the gas-phase oxidative addition Pt(acac)2 + N2H4 → Pt(acac)2(NH2)2, acac: acetylacetonate / ωB97M-V//ωB97X-D3(BJ) (remark: this method missed its lab check on transition metals' reaction enthalpies) / 298 K reaction enthalpy: -7.3 kJ/mol / reaction Gibbs energy Δ_rG at 100 °C and 1 bar: 52.3 kJ/mol / reaction Gibbs energy Δ_rG at 200 °C and 1 bar: 68.2 kJ/mol / reaction Gibbs energy Δ_rG at 300 °C and 1 bar: 83.8 kJ/mol / reaction Gibbs energy Δ_rG at 400 °C and 1 bar: 99.1 kJ/mol
the gas-phase protolysis SnClF + HF → SnF2 + HCl / PW6B95-D3(BJ)//ωB97X-D3(BJ) / 298 K reaction enthalpy: 20.2 kJ/mol
gas-phase reaction between MoOF4 and N2H4 yielding the addition product Mo(NH2NH)(OH)F4 / ωB97M-V//ωB97X-D3(BJ) (remark: not checked against measurements) / 298 K reaction enthalpy: -10.3 kJ/mol / reaction Gibbs energy Δ_rG at 100 °C and 1 bar: 53.8 kJ/mol / reaction Gibbs energy Δ_rG at 200 °C and 1 bar: 70.7 kJ/mol / reaction Gibbs energy Δ_rG at 300 °C and 1 bar: 87.2 kJ/mol / reaction Gibbs energy Δ_rG at 400 °C and 1 bar: 103.4 kJ/mol
MoCl3F + HF → MoCl2F2 + HCl (gas-phase protonolysis) / ωB97M-V//ωB97X-D3(BJ) (remark: this method missed its lab check on transition metals' reaction enthalpies) / 298 K reaction enthalpy: 8.5 kJ/mol / reaction Gibbs energy Δ_rG at 100 °C and 1 bar: 5.2 kJ/mol / reaction Gibbs energy Δ_rG at 200 °C and 1 bar: 4.2 kJ/mol / reaction Gibbs energy Δ_rG at 300 °C and 1 bar: 3.2 kJ/mol / reaction Gibbs energy Δ_rG at 400 °C and 1 bar: 2.3 kJ/mol
gas-phase ligand-exchange reaction RuF5 + SiH(CH3)3 → RuHF4 + SiF(CH3)3 / CCSD(T)//ωB97X-D3(BJ) (remark: not checked against measurements) / 298 K reaction enthalpy: -254.7 kJ/mol
GeHI3 + HI → GeI4 + H2 (gas-phase protonolysis) / r2SCAN-D4//ωB97X-D3(BJ) / 298 K reaction enthalpy: -64.8 kJ/mol
gas-phase reaction in which the acetylacetonate complex Ir(acac)(CO) oxidatively adds GeH4 to afford IrH(GeH3)(acac)(CO), acac: acetylacetonate / PBE0-D3(BJ)//ωB97X-D3(BJ) (remark: the same calculation in ωB97M-V missed its lab check on transition metals' reaction enthalpies) / 298 K reaction enthalpy: -241.5 kJ/mol
the gas-phase protolysis RuCl4 + N2H4 → Ru(NH2NH)Cl3 + HCl / CCSD(T)//ωB97X-D3(BJ) (remark: the same calculation in ωB97M-V missed its lab check on transition metals' reaction enthalpies; a ground state's spin is unsure; a large T1 diagnostic) / 298 K reaction enthalpy: -79.4 kJ/mol
gas-phase ligand-exchange reaction WBr5 + AlI3 → WBr4I + AlBrI2 / CCSD(T)//ωB97X-D3(BJ) (remark: not checked against measurements; strong spin-orbit coupling is left out) / 298 K reaction enthalpy: -11.9 kJ/mol
the gas-phase protolysis Ti(OH)2Cl2 + H2O → Ti(OH)3Cl + HCl / r2SCAN-D4//ωB97X-D3(BJ) (remark: the same calculation in ωB97M-V missed its lab check on transition metals' reaction enthalpies) / 298 K reaction enthalpy: 22.2 kJ/mol
gas-phase protolysis ScCp2Cl + N2H4 → Sc(NH2NH)CpCl + CpH / PW6B95-D3(BJ)//ωB97X-D3(BJ) (remark: the same calculation in ωB97M-V missed its lab check on transition metals' reaction enthalpies) / 298 K reaction enthalpy: 60.0 kJ/mol
gas-phase ligand-exchange reaction GeCl3CH3 + Al(CH3)3 → GeCl2(CH3)2 + Al(CH3)2Cl / CCSD(T)//ωB97X-D3(BJ) (remark: not checked against measurements) / 298 K reaction enthalpy: -107.4 kJ/mol
gas-phase ligand exchange Rh(acac)(cod) + SiH(CH3)3 → RhH(cod) + Si(CH3)3(OC(CH3)(CHC(CH3)(O))), acac: acetylacetonate, cod: 1,5-cyclooctadiene / ωB97M-V//ωB97X-D3(BJ) (remark: not checked against measurements) / 298 K reaction enthalpy: 125.3 kJ/mol / reaction Gibbs energy Δ_rG at 100 °C and 1 bar: 109.6 kJ/mol / reaction Gibbs energy Δ_rG at 200 °C and 1 bar: 105.7 kJ/mol / reaction Gibbs energy Δ_rG at 300 °C and 1 bar: 101.9 kJ/mol / reaction Gibbs energy Δ_rG at 400 °C and 1 bar: 98.0 kJ/mol
Ru(CH3O)F4 + CH3OH → Ru(CH3O)2F3 + HF (gas-phase protonolysis) / r2SCAN-D4//ωB97X-D3(BJ) (remark: the same calculation in ωB97M-V missed its lab check on transition metals' reaction enthalpies; a ground state's spin is unsure) / 298 K reaction enthalpy: -3.0 kJ/mol
oxidative addition reaction Rh(acac)(g) + HF(g) → RhH(acac)F(g), acac: acetylacetonate / PBE0-D3(BJ)//ωB97X-D3(BJ) (remark: the same calculation in ωB97M-V missed its lab check on transition metals' reaction enthalpies; a ground state's spin is unsure) / 298 K reaction enthalpy: -83.2 kJ/mol
SiF3NH2 + NH3 → SiF2(NH2)2 + HF (gas-phase protonolysis) / r2SCAN-D4//ωB97X-D3(BJ) / 298 K reaction enthalpy: 76.0 kJ/mol